Calculated properties

Zn$_3$CdTe$_2$Se$_2$ (space group Fmm2, No. 42) by PBE -> electron effective mass 0.07 m_e
monoclinic Al1 As3 Ga2 In1 Sb1 (space group Pm) by PBEsol (remark: doubtful: the gap is so narrow that the bands may be inverted) -> electron effective mass 0.03 m_e
H$_2$CrO$_2$ (space group Cmc2$_1$, No. 36), two-dimensional structure, 2-layer slab by r²SCAN+rVV10 (remark: not the ground state) -> electron effective mass 0.62 m_e
CaBe$_2$CS (space group P3m1, No. 156) by PBE (remark: doubtful) -> electron effective mass 0.61 m_e
GaIn2P2As (space group Cm) by LAK -> electron effective mass 0.10 m_e
InTe (indium monotelluride) (space group P6$_3$/mmc, No. 194), two-dimensional structure, 3-layer slab by r²SCAN+D3(BJ) -> electron effective mass 0.31 m_e
In$_2$ScAlO$_6$ (space group R3, No. 146) by BLYP -> electron effective mass 0.29 m_e
Ba$_4$HfZr$_3$S$_{12}$ (space group P-1, No. 2) by r²SCAN -> electron effective mass 0.33 m_e
Cs$_4$Sb$_3$AsP$_2$ (space group Cm, No. 8) by PBE -> electron effective mass 0.65 m_e
Na$_2$CuAgCo$_4$O$_8$ (space group P-1, No. 2) by revPBE (remark: doubtful) -> electron effective mass 1.42 m_e
HfZr2Se6 (space group R-3) by r²SCAN -> electron effective mass 0.51 m_e
Hg$_2$InGa$_3$Se$_8$ (space group C2, No. 5) by PBE -> electron effective mass 0.12 m_e
Be$_6$ZnCdO$_8$ (space group Imm2, No. 44) by mBJ -> electron effective mass 0.54 m_e
La$_3$Y$_3$Ta$_2$O$_{14}$ (space group Pm, No. 6) by PBE (remark: doubtful) -> electron effective mass 1.57 m_e
3R-tungsten disulfide (space group R3m, No. 160) by optB88-vdW -> electron effective mass 0.61 m_e
Pb$_3$Cd$_3$SeS$_2$Te$_3$ (space group Cm, No. 8) by PBE (remark: doubtful: the gap is so narrow that the bands may be inverted) -> electron effective mass 0.18 m_e
monoclinic In3 S1 Se1 Te1 (space group Cm), two-dimensional crystal, 1-layer-thick film by PBE+D3(BJ) -> electron effective mass 0.20 m_e
Na$_2$Li$_2$Ta$_3$NbO$_{12}$ (space group R3, No. 146) by LDA (remark: doubtful) -> electron effective mass 1.01 m_e
Ga$_2$Al$_2$SbAs$_3$ (space group Cm, No. 8) by LDA (remark: doubtful: the gap is so narrow that the bands may be inverted) -> electron effective mass 0.04 m_e
AgP$_2$SbSe$_6$ (space group C2, No. 5), two-dimensional structure, 1-layer by r²SCAN+rVV10 -> electron effective mass 0.52 m_e
CdCl2 (space group R-3m), sheet, 4 layers by LDA -> electron effective mass 0.36 m_e
CdHg3Sb4S8Cl4 (space group Pm) by PBE -> electron effective mass 0.36 m_e
ordered BeTe$_{0.75}$Se$_{0.25}$ (space group P-43m, No. 215) by GLLB-SC -> electron effective mass 0.39 m_e
Ga$_8$Se$_5$TeS$_2$, two-dimensional structure by PBEsol -> electron effective mass 0.19 m_e